First-principles data

| Crystal | Space group | Case | Functional | Remark | Result |
|---|---|---|---|---|---|
| AlCTa2 MAX phase | - | molybdenum incorporated on the tantalum sublattice, 1-in-16 replacement | rMS-RPBEl | - | electronic DOS in a window of about ±0.4 eV centered on the Fermi energy 0.324 states/eV per atom |
| monoclinic Te2Zr | #12 | (001)-oriented surface, 14.5 Å thick | optB88-vdW | - | electronic DOS in a window of about ±0.2 eV centered on the Fermi energy 0.372 states/eV per atom |
| trigonal Ba2H2Se | #164 | - | BLYP | - | bulk modulus B 29 GPa |
| Pt2PdGe | Fmmm | Sn substituting for Ge, 1 in 8 | r2SCAN+D3(BJ)+SOC | doubtful: it includes the strain energy of another functional's geometry | ΔE_sub -0.08 eV |
| cubic CuOPd3 | #221 | - | r2SCAN-L | - | electronic DOS in a window of about ±0.4 eV centered on the Fermi energy 0.539 states/eV per atom |
| monoclinic N5Sn2Ti3 | #12 | (100)-oriented surface, 10.0 Å thick | r2SCAN | - | electronic DOS in a window of about ±0.2 eV centered on the Fermi energy 0.217 states/eV per atom |
| trigonal PdTe2 | #164 | selenium incorporated on the tellurium sublattice, 1-in-36 replacement | HSE06 | - | electronic DOS in a window of about ±0.4 eV centered on the Fermi energy 0.391 states/eV per atom |
| In4Ga4Se7Te | Pm | Pb substituting for In (site 1 of 4), 1 in 8 | r2SCAN+D3(BJ) | - | lattice parameter a 6.852 angstrom; unit-cell parameter b 3.943 angstrom; c-axis lattice parameter 16.68 angstrom; ⟨d⟩ from the doped site to its 4 NNs 2.809 angstrom; volume change per atom 1.158 % |
| tetragonal Pt12ScSn3 | #123 | neutral hydrogen interstitial, 32-site supercell | HSE06 | - | electronic DOS in a window of about ±0.4 eV centered on the Fermi energy 0.289 states/eV per atom |
| tetragonal Mg4Sr5Zn | #123 | - | HSE06 | doubtful: it includes the strain energy of another functional's geometry | formation energy from the elements -0.05 eV per atom |
| monoclinic S5Se3TaW3 | #6 | - | HSE06+D3(BJ) | - | electronic DOS in a window of about ±0.4 eV centered on the Fermi energy 0.162 states/eV per atom |
| monoclinic P2W | #12 | silver incorporated on the tungsten sublattice, 1-in-12 replacement | r2SCAN | - | electronic DOS in a window of about ±0.4 eV centered on the Fermi energy 0.317 states/eV per atom |